Simulation summary

* Si5C4Ge (I-4), +1% biaxial strain in the (001) plane, other dimensions held: GGA-PBE (remark: without LO-TO splitting) maximum zone-center phonon frequency (no LO-TO splitting) 728 cm^-1